According to PBEsol, a neutral Cu monovacancy in orthorhombic Au$_{3}$CuPa$_{2}$ [#69] (Cu-rich) has a formation energy of 1.32 eV. At the r2SCAN level, the (101) surface of Na2TeO4 [Pbcn] shows a surface energy of 0.71 J/m2. According to G₀W₀@r²SCAN, before the exciton, cubic BaF2 [Fm-3m] has a computed band gap by G0W0, before the exciton of 10.45 eV. According to r2SCAN, cubic ordered Ge$_{0.625}$Si$_{0.375}$ [#215] has a volume of 21.7 Å³/atom. At the r2SCAN level, orthorhombic CsN$_{5}$Sc$_{2}$Zr$_{2}$ [#65] shows a shear modulus of 73 GPa and a Young's modulus of 189 GPa. According to r2SCAN, hexagonal NbSi$_{6}$Ti$_{2}$ [#180] has a volume of 14.2 Å³/atom. According to RPBE, orthorhombic Dy$_{2}$Ga$_{9}$Ir$_{3}$ [#63] (remark: on (110)) has a double layer's capacitance in RPBE of 16.8 μF/cm² and a potential of zero charge in RPBE of -0.73 V. According to r2SCAN, monoclinic NiScSi$_{2}$Ti [#12] has a mean energy of a set of vacancies of 2.00 eV. According to a learned potential, on slabs that it relaxed and DFT didn't, CaCu4Sn [F-43m] (face: (1 0 0)) has a mean surface energy of the equilibrium shape, from slabs that a learned potential relaxed and DFT didn't of 1.39 J/m², a share of the equilibrium shape on its main form of face, from slabs that a learned potential relaxed and DFT didn't of 59 %, a flatness of the equilibrium shape, from slabs that a learned potential relaxed and DFT didn't of 1, an elongation of the equilibrium shape, from slabs that a learned potential relaxed and DFT didn't of 1, a sphericity of the equilibrium shape, from slabs that a learned potential relaxed and DFT didn't of 0.98 and a share of the equilibrium shape on {100}, from slabs that a learned potential relaxed and DFT didn't of 6 %. At the r2SCAN level, Pt3Hg2Ga [P6/mmm] shows a bulk modulus of 132 GPa. According to r2SCAN, Bi4Nb10TcTeO36 [P1] has a bulk modulus of 88 GPa. At the r²SCAN+rVV10 level, Li2Mo3Se3S [P1] shows a magnetic moment of 0.00 μB/atom. At the r²SCAN+U level, trigonal Mn$_{2}$O$_{3}$ [#163] shows a magnetic moment of 0.00 μB/atom. At the HSE06 level, HgTiO3 [R-3] shows a formation energy of -1.97 eV/atom. At the r²SCAN+U ΔSCF, scaled to measurement level, rhombohedral Gd$_{4}$O$_{12}$Si$_{3}$ [#146] (site: Gd4) shows an energy of Ce³⁺'s lowest 4f-5d absorption of 3.85 eV and an energy of Ce³⁺'s 5d-4f emission of 2.80 eV. At the HSE06 level, rhombohedral Al$_{2}$C$_{3}$Lu$_{2}$ [#166] shows a computed band gap of 0.26 eV.